Q: What does RPBE on r2SCAN geometries give for Mn solute in hafnium(III) nitride (Fm3̄m) (chemical potentials bounded by the elemental phases or spontaneous vacancy formation, competing compounds not considered) (remark: the same calculation in r2SCAN missed its lab check)?
A: The Hf-rich equilibrium activation enthalpy of diffusion via V_Hf, with its most stable site as the zero of energy is 3.92 eV, the activation energy for N-vacancy-mediated diffusion at equilibrium under Hf-rich conditions, referenced to the most stable site is 4.14 eV, the activation energy for Hf-vacancy-mediated diffusion at equilibrium under N-rich conditions, referenced to the most stable site is 3.15 eV and the N-rich equilibrium activation enthalpy of diffusion via V_N, with its most stable site as the zero of energy is 6.44 eV.

Q: What does PBEsol on r2SCAN geometries give for Ru solute in hafnium diboride (P6/mmm) (chemical potentials bounded by the elemental phases or spontaneous vacancy formation, competing compounds not considered) (remark: the same calculation in r2SCAN missed its lab check; may not be converged with the cell's size; this route is in doubt)?
A: The Hf-rich equilibrium activation enthalpy of diffusion via V_Hf, with its most stable site as the zero of energy is 10.13 eV and the activation energy for Hf-vacancy-mediated diffusion at equilibrium under B-rich conditions, referenced to the most stable site is 6.90 eV.